Computed values

At the r2SCAN level, La3Si2 (P4/mbm) shows an EFG Vzz (Si) of 2.42 ×10²¹ V/m² and a ηQ(Si) of 0.35.
At the r2SCAN+rVV10 level, La8As3NS3 (R-3m) shows an EFG Vzz (As) of 2.10 ×10²¹ V/m², a ηQ(As) of 0.82, a magnitude of CQ(As) of 15.8 MHz, a highest As NQR frequency of 8.72 MHz, an EFG Vzz (N) of -0.07 ×10²¹ V/m² and a ηQ(N) of 0.00.
At the r2SCAN+rVV10 level, CsRbPdSe2 (Imm2) shows an EFG Vzz (Cs) of 8.84 ×10²¹ V/m², a ηQ(Cs) of 0.44, a magnitude of CQ(Cs) of 0.733 MHz, a highest Cs NQR frequency of 0.154 MHz, an EFG Vzz (Rb) of 4.42 ×10²¹ V/m² and a ηQ(Rb) of 0.60.
At the r2SCAN level, Sr2RhTeO6 (C2/m) shows an EFG Vzz (Te) of -12.4 ×10²¹ V/m² and a ηQ(Te) of 0.17.
According to r2SCAN, Hf4AuIn (P4/mmm) has an EFG Vzz (In) of -12.9 ×10²¹ V/m², a ηQ(In) of 0.00, a magnitude of CQ(In) of 241 MHz and a highest In NQR frequency of 40.1 MHz.
According to r2SCAN, Ba2PdZn6Al (R-3m) has an EFG Vzz (Ba) of -7.72 ×10²¹ V/m², a ηQ(Ba) of 0.00, a magnitude of CQ(Ba) of 44.0 MHz, a highest Ba NQR frequency of 22.0 MHz, an EFG Vzz (Pd) of 2.33 ×10²¹ V/m² and a ηQ(Pd) of 0.00.
At the r2SCAN level, PdCuZn (P21/m) shows an EFG Vzz (Pd) of 1.34 ×10²¹ V/m², a ηQ(Pd) of 0.63, a magnitude of CQ(Pd) of 21.3 MHz, a highest Pd NQR frequency of 6.00 MHz, an EFG Vzz (Cu) of -1.09 ×10²¹ V/m² and a ηQ(Cu) of 0.43.
At the r2SCAN level, Mn2Pd8As (P4/mmm) shows an EFG Vzz (Mn) of -0.18 ×10²¹ V/m², a ηQ(Mn) of 0.00, a magnitude of CQ(Mn) of 1.41 MHz, a highest Mn NQR frequency of 0.423 MHz, an EFG Vzz (As) of 2.20 ×10²¹ V/m² and a ηQ(As) of 0.00.